First-principles data

## gaseous SnF4(OH2), name: aquatetrafluorotin
ωB97X-D3(BJ) results
θ_max(F–Sn–O): 174 deg